We ran HSE06 ΔSCF on r²SCAN geometries on interstitial Cu in zinc-blende gallium arsenide (charge +1, atom: As with 1 Cu at 2.50 Å and 4 Ga at 2.50 Å, 2.5 Å from the defect) (remark: such values missed their lab check; one k-point can split like atoms by about 0.3 eV) and found that its As 3d BE shift vs. pristine crystal is 0.33 eV.